Simulation summary

crystal  system  method  remark  shift in bulk-based ionization potential from the bare-slab value (averaged over both surfaces) [eV]
Pca2_1 ZrO2 (010) slab in vacuum (6 cation layers)  polar axis c, with 2 H2O taken up on each face per 27 Å² cell  HSE06 on r2SCAN+rVV10 geometries  not checked against measurements; the bare film is only metastable; sensitive to the arrangement of H  -0.41
Pca2_1 HfO2 (101) slab in vacuum (8 cation layers)  polar axis c, with 3 H2O taken up on each face per 36 Å² cell  r2SCAN+rVV10  not checked against measurements; the bare film is only metastable; it may have no barrier to the lower form; sensitive to the arrangement of H; only metastable  -0.51